monoclinic HfO2 (P21/c), F on O's site next to S on O's site, charge +1, on the O site with 3 Hf at 2.04 to 2.14 Å, atom: F with 3 Hf at 2.19 to 2.32 Å, 5 O at 2.47 to 2.71 Å and 1 S at 2.65 Å, part of the defect | PBEsol ΔSCF on r2SCAN geometries (remark: such values missed their lab check, which had only other elements) | F 1s core-level binding energy shift relative to substitutional F on the O site in charge state +1: -0.51 eV
hydroxylated α-Al2O3(0001), with 15.3 bridging OH per nm², F atom (bonded to Si; accepting 2 H bonds from O; one of 4 alike) of intact adsorbed SiF4, coverage 0.73 per nm² | HSE06 ΔSCF on r2SCAN+rVV10 geometries (remark: not checked against measurements; a bond of the surface opens) | F 1s core-level shift with respect to Si-bound F in gaseous SiF4: -4.47 eV
α-cristobalite SiO2(101) with 4.9 single silanols per nm², F atom (in F4HW; bonded to W; accepting an H bond from O; one of 4 alike) of the adsorbed product of the step O-WF5* + Si2H6 → O-WHF4* + SiH2(SiH3)F (earlier: WF6 binds at O-H and loses F as HF), coverage 0.61 per nm² | r2SCAN ΔSCF on r2SCAN+rVV10 geometries (remark: not checked against measurements; the product may have lower forms; less sure, as electrons probably drifted into a level that the hole pulls down) | F 1s core-level shift with respect to W-bound F in gaseous WF6: -2.41 eV | F 1s final-state shift (screening part only) vs. W-bonded F in WF6(g): -0.90 eV